Simulation summary

Crystal  Symmetry  System  Theory  Remark  Result
TiW3  P2/m  -  r²SCAN  -  unit cell dimension a 2.770 Å; length of lattice vector b 4.465 Å; unit cell dimension c 5.218 Å; mass density 15.69 g/cm3; mean nearest-neighbor separation 2.704 Å; cell angle beta (conventional cell) 100.6 °
RbLiHgTe2  Cmme  -  rev-vdW-DF2  doubtful  hole effective mass (harmonic mean over directions) 1.385 mₑ
BaScLiSSe2  Cmcm  +1% (100) biaxial strain  GW (G0W0@r²SCAN)  -  computed electronic band gap 2.61 eV
Sc4Pt3  R-3m  -  GGA-PBEsol  -  density of states within about 0.2 eV of the Fermi energy 0.606 states/eV per atom; GH 46.43 GPa; Hill-averaged Young's modulus 123.7 GPa; elastic tensor component C11 181.8 GPa; elastic tensor component C12 102.0 GPa; elastic tensor component C13 89.05 GPa